Simulation summary

With r2SCAN+rVV10, we obtain for polar Pca2₁ Hf0.5Zr0.5O2 with cation-site fractions of 6.25% Ba and 6.25% W (stress-free, one Hf14Zr14Ba2W2O64 SQS, homogeneous ferroelectric reversal along the tetragonal-mediated path) (remark: the tetragonal structure is distorted) a mean travel of the anions relative to the cations of 0.477 Å and an effective charge of an anion over its travel of -1.95 e.
With r2SCAN+rVV10, we obtain for polar orthorhombic (Pca21) HfO2 with Sr on 6.25% of the cation sites and compensating vacancies on 3.12% of the O sites ((001) film at -2% biaxial strain, one quasi-random Hf30Sr2O62 cell, uniform polarization reversal with the polar and spacer layers swapping roles) a mean travel of the anions relative to the cations of 0.539 Å and an effective charge of an anion over its travel of -2.03 e.
With r2SCAN+rVV10, we obtain for polar orthorhombic (Pca21) HfO2 with Al on 3.12% of the cation sites, Y on 3.12% of the cation sites and compensating vacancies on 1.56% of the O sites (stress-free, one quasi-random Hf30AlYO63 cell, uniform polarization reversal through the tetragonal structure) (remark: the tetragonal structure is distorted) a mean travel of the anions relative to the cations of 0.523 Å and an effective charge of an anion over its travel of -1.94 e.